Calculated properties

Cu1 Ga1 P2 Sr1 (#119) by WC (remark: doubtful) -> DOS near E_F (about ±0.2 eV) 0.064 states/eV per atom
WTiC (R3m) by GGA-PBEsol -> DOS near E_F (about ±0.2 eV) 0.689 states/eV per atom, average v_F 2.683 10⁵ m/s, directionally averaged bare plasma frequency 3.233 eV, free-carrier plasma energy in the ab plane 3.141 eV, Drude plasma frequency for light polarized along c 3.408 eV, ρ × λ (directional average) 13.18 10⁻¹⁶ Ω m²